DFT results

MgGa2N2 [R-3m]
functional: Meep, on r²SCAN with the gap of HSE06
wire grid's extinction ratio at 193 nm: 31.3 dB
wire grid's transmittance at 193 nm: 25 %

Pd5GaBr2 [I4/mmm]
functional: Meep, on r²SCAN
wire grid's extinction ratio at 193 nm: 22.1 dB
wire grid's transmittance at 193 nm: 29 %

In3Ga3TeSe5Cl6 [P1]
functional: Meep, on r²SCAN with the gap of HSE06
wire grid's extinction ratio at 193 nm: 46.1 dB
wire grid's transmittance at 193 nm: 27 %

K2InGaS4 [C2/c], gap: HSE06, wavelength: 193, period: 100, width: 30, height: 150
functional: Meep, on r²SCAN with the gap of HSE06
wire grid's extinction ratio at 193 nm: 36.9 dB
wire grid's transmittance at 193 nm: 24 %